Q: What does PET-MAD-S 1.6 (machine-learned potential) give for neutral Vac_Al (site 3 of 4) in Al₈Cu₄Zr in Immm (vs. pure elements, 26 atoms/cell)?
A: The defect formation energy is 0.67 eV.

Task: estimate the r2SCAN+rVV10 result for the (110) surface of Zr2Ti2CrN5 in I4/mmm (8.7 Å film).
Answer: work function 2.57 eV

Task: estimate the DFT (r2SCAN) result for Ag₃Au₂Pd₂ (110) in C2/m (11.0 Å thin film).
Answer: mean distance to the nearest neighbour 2.777 Å, distance between the film's outermost nuclei 10.29 Å and shortest distance between two atoms 2.744 Å

Task: estimate the HISS result for MoRu₃ in Cmcm.
Answer: density of states within about 0.4 eV of the Fermi level 0.780 states/eV per atom

Q: What does DFT (r2SCAN) give for neutral Ga_Cr in CrGaMgS₄ in Imma (cell size N_atoms = 28)?
A: The net spin moment of the cell is 9 μB and the largest spin moment on one atom is 2.885 μB.

Q: What does SevenNet-l3i5+D3(BJ) (machine-learned potential) give for BeSb₂Si (110) in I4̄2d (8.2 Å thin film)?
A: The surface energy is 0.86 J/m².

Q: What does hybrid DFT (HSE06) give for InLaSc (001) in P4/nmm (7.8 Å thin film) (remark: doubtful: it includes the strain energy of another functional's geometry)?
A: The surface energy is 0.55 J/m².

Q: What does DFT (r2SCAN) give for Ge substituting for In in Ni6In2N in Fm-3m (1 in 8)?
A: The substitution energy is 0.07 eV.

Q: What does rVV10 give for a two-dimensional crystal of ordered InSe₀.₅S₀.₅ in P6₃mc (2 monolayers)?
A: The cleavage energy is 0.34 J/m².

Task: estimate the PBEsol+SOC result for PtU (112̄0) in R3̄m (4.3 Å thin film).
Answer: work function 4.02 eV

Q: What does DFT (PBEsol) give for Ga_Au (site 1 of 3) in Au₄Ca₃ in R3̄ (1 of 16 replaced)?
A: The substitution energy is 0.84 eV.

Task: estimate the hybrid DFT (HSE06) result for Hf substituting for Sn in Cu2ZnSnSe4 in I-42m (1 in 5).
Answer: substitution energy -2.15 eV

Task: estimate the hybrid DFT (HSE06) result for Ca4LaSe5 in I4/mmm (remark: doubtful: it includes the strain energy of another functional's geometry).
Answer: energy of formation -2.18 eV per atom

Q: What does PET-OMat-S (machine-learned potential) give for neutral Vac_Hg in Br₄HgNa₂ in Cmmm (vs. pure elements, 28 atoms/cell)?
A: The defect formation energy is 3.06 eV.

Task: estimate the HSEsol result for Al substituting for Rh in NbRh3 in Pm-3m (8.33% Al).
Answer: density of states within about 0.4 eV of the Fermi level 0.322 states/eV per atom

Q: What does DFT-LDA give for Cd₃Cl₂O₂ (001) in P2₁/c (11.9 Å thin film)?
A: The ionization potential is 6.55 eV.

Q: What does DFT (r2SCAN) give for Mo₈Nb (110) in I4/mmm (20.0 Å thin film)?
A: The work function is 4.57 eV.

Task: estimate the hybrid DFT (HSE06) result for CuRh (100) in I4₁/amd (11.1 Å thin film).
Answer: calculated band gap 0.00 eV

Q: What does hybrid DFT (HSE06) give for Hf₅RhSb₂ (101) in I4/mcm (7.3 Å thin film)?
A: The work function is 3.67 eV.

Q: What does DFT (PBEsol) give for PdTa₅ (010) in Cmmm (20.2 Å thin film)?
A: The work function is 4.79 eV.

Q: What does hybrid DFT (HSE06) give for N_C (site 2 of 4) in C₇Hf₅Ti₂ in C2/m (1 of 21 replaced)?
A: The substitution energy is -2.31 eV.

Task: estimate the M05-2X result for a neutral Mo-on-Te antisite (site 3 of 3) in Mo2STe3 in P-6m2 (36-atom cell) (remark: doubtful: the moment doesn't fit the electron count, so bands are partly filled on this k-mesh).
Answer: calculated gap between filled and empty levels 0.000 eV, net spin moment of the cell 1 μB and largest spin moment on one atom 0.362 μB

Task: estimate the HSE12 result for Cu₄NiPt₅ (110) in P4/mmm (7.7 Å thin film).
Answer: net moment 0.21 μB per atom

Q: What does PET-OMat-S (machine-learned potential) give for Nb substituting for Si in Cr3Si in Pm-3n (1 in 8)?
A: The substitution energy is 2.83 eV.

Q: What does MACE-MPA-0 (machine-learned potential) give for Au₆Cu₇ in R3̄m?
A: The shear modulus (Hill average) is 26.04 GPa, the Young's modulus (Hill average) is 72.97 GPa, the elastic constant C11 is 153.8 GPa, the elastic constant C12 is 103.4 GPa, the elastic constant C13 is 92.80 GPa and the elastic constant C33 is 229.9 GPa.

Q: What does DFT (PBEsol) give for Al_Zn in AgSc₄Zn in P4/mmm (1 of 4 replaced)?
A: The density of states within about 0.4 eV of the Fermi level is 1.347 states/eV per atom.

Task: estimate the hybrid DFT (HSE06) result for Ga₂MnRh₃ (112̄0) in P3̄m1 (8.5 Å thin film).
Answer: calculated band gap 0.00 eV

Q: What does PBEsol+DMFT give for Mn_Ru in NiO₆RuSr in P312 (25% Mn substitution)?
A: The largest lasting moment of a d shell in the paramagnet is 2.676 μB and the largest instantaneous moment of a d shell is 2.957 μB.

Q: What does DFT (r2SCAN) give for Cu_Ni in Ni₃Ta in Pm3̄n (1 of 24 replaced)?
A: The substitution energy is 0.19 eV.

Q: What does MACE-MPA-0 (machine-learned potential) give for Cr₃Nb₆V₂Zr in Cmmm?
A: The transverse speed of sound in a polycrystal is 1.747 km/s and the elastic Debye temperature is 234.1 K.

Q: What does DFT (r2SCAN) give for Ge_P in ordered Cs₀.₅Rb₀.₅CdP in P3̄m1 (1 of 8 replaced) (remark: doubtful: the moment doesn't fit the electron count, so bands are partly filled on this k-mesh)?
A: The net spin moment of the cell is 0.556 μB and the largest spin moment on one atom is 0.172 μB.

Task: estimate the hybrid DFT (HSE06) result for F₄MnZn in P2₁/c (remark: not the ground state).
Answer: calculated band gap 3.63 eV